{"compound": "pristine Rh(111)", "system": "ordered monolayer of the thiol C12H10S (R-SH → RS* + ½ H2, R = biphenyl-4-yl), 4.02 molecules per nm², 2 per cell", "method": "optB88-vdW on rev-vdW-DF2 geometries", "remark": "not checked against measurements", "grafting energy per molecule from the vapour onto the ungrafted surface (favourable when negative) [eV]": -2.75}
{"compound": "pristine Ir(111)", "system": "ordered monolayer of the sulfonic acid C4H10O3S (R-SO3H → RSO3* + ½ H2, R = butyl), 5.24 molecules per nm², 1 per cell", "method": "optB88-vdW on rev-vdW-DF2 geometries", "remark": "not checked against measurements; a thicker slab probably binds a little more strongly", "grafting energy per molecule from the vapour onto the ungrafted surface (favourable when negative) [eV]": -1.26}
{"compound": "bare Au(111)", "system": "ordered monolayer of the thiol C6H5F9S (R-SH → RS* + ½ H2, R = 1H,1H,2H,2H-perfluorohexyl), 2.29 molecules per nm², 1 per cell", "method": "rev-vdW-DF2", "remark": "not checked against measurements; without the metal adatoms that real thiolates bind; without the herringbone reconstruction", "grafting energy per molecule from the vapour onto the ungrafted surface (favourable when negative) [eV]": -1.07, "monolayer formation energy per unit area from the uncoated surface and the gas (negative if favourable) [eV/nm²]": -2.4}
{"compound": "bare Pt(111)", "system": "ordered monolayer of the carboxylic acid C3H6O2 (R-COOH → RCOO* + ½ H2, R = ethyl), 5 molecules per nm², 1 per cell", "method": "rev-vdW-DF2", "remark": "not checked against measurements", "grafting energy per molecule from the vapour onto the ungrafted surface (favourable when negative) [eV]": -0.45, "monolayer formation energy per unit area from the uncoated surface and the gas (negative if favourable) [eV/nm²]": -2.3, "work function Φ of the uncoated substrate [eV]": 5.99}
{"compound": "pristine Al(111)", "system": "ordered monolayer of the thiol C8H18S (R-SH → RS* + ½ H2, R = octyl), 4.84 molecules per nm², 1 per cell", "method": "r2SCAN+rVV10 on rev-vdW-DF2 geometries", "remark": "not checked against measurements; a thicker slab binds a little more weakly", "grafting energy per molecule from the vapour onto the ungrafted surface (favourable when negative) [eV]": -1.67}
{"compound": "bare Ta(110)", "system": "ordered monolayer of the phosphonic acid C6H6F9O3P (R-PO(OH)2 → RPO3H* + ½ H2, R = 1H,1H,2H,2H-perfluorohexyl), 3.72 molecules per nm², 2 per cell", "method": "BEEF-vdW on rev-vdW-DF2 geometries", "remark": "not checked against measurements", "grafting energy per molecule from the vapour onto the ungrafted surface (favourable when negative) [eV]": -3.16, "work function Φ of the uncoated substrate [eV]": 5.01}
{"compound": "uncoated NiAl(110) substrate", "system": "ordered monolayer of the thiol C18H38S (R-SH → RS* + ½ H2, R = octadecyl), 4.33 molecules per nm², 1 per cell", "method": "rev-vdW-DF2", "remark": "not checked against measurements", "grafting energy per molecule from the vapour onto the ungrafted surface (favourable when negative) [eV]": -2.61, "monolayer formation energy per unit area from the uncoated surface and the gas (negative if favourable) [eV/nm²]": -11.3, "work function Φ of the uncoated substrate [eV]": 4.97}
{"compound": "pristine Ni(111)", "system": "ordered monolayer of the amine C12H27N (R-NH2 → RNH2*, R = dodecyl), 4.81 molecules per nm², 1 per cell", "method": "optB88-vdW on rev-vdW-DF2 geometries", "remark": "not checked against measurements", "grafting energy per molecule from the vapour onto the ungrafted surface (favourable when negative) [eV]": -2.17}
{"compound": "bare (-111) surface of the monoclinic polymorph of ZrO2", "system": "ordered monolayer of the carboxylic acid C13H10O2 (R-COOH → RCOO* + H*, R = biphenyl-4-yl, H* on a surface anion), 2.25 molecules per nm², 1 per cell", "method": "r2SCAN+rVV10 on rev-vdW-DF2 geometries", "remark": "not checked against measurements", "grafting energy per molecule from the vapour onto the ungrafted surface (favourable when negative) [eV]": -3.13}
{"compound": "pristine Co(0001)", "system": "ordered monolayer of the phosphonic acid C11H26NO3P (R-PO(OH)2 → RPO3H* + ½ H2, R = 11-aminoundecyl), 3.81 molecules per nm², 1 per cell", "method": "BEEF-vdW on rev-vdW-DF2 geometries", "remark": "not checked against measurements", "grafting energy per molecule from the vapour onto the ungrafted surface (favourable when negative) [eV]": -1.63, "work function Φ of the uncoated substrate [eV]": 5.14}
{"compound": "pristine Nb(110)", "system": "ordered monolayer of the carboxylic acid C9H18O2 (R-COOH → RCOO* + ½ H2, R = octyl), 5.21 molecules per nm², 2 per cell", "method": "r2SCAN+rVV10 on rev-vdW-DF2 geometries", "remark": "not checked against measurements; a carboxylate has bent over, and binds through its carbon too", "grafting energy per molecule from the vapour onto the ungrafted surface (favourable when negative) [eV]": -3.85}
{"compound": "clean Ta-terminated θ-TaN(0001)", "system": "ordered monolayer of the amine C6H7N (R-NH2 → RNH2*, R = phenyl), 3.84 molecules per nm², 2 per cell", "method": "optB88-vdW on rev-vdW-DF2 geometries", "remark": "not checked against measurements; the uncoated surface has a lower, rebuilt form; a ring has leant over, and binds through its carbons", "grafting energy per molecule from the vapour onto the ungrafted surface (favourable when negative) [eV]": -2.22}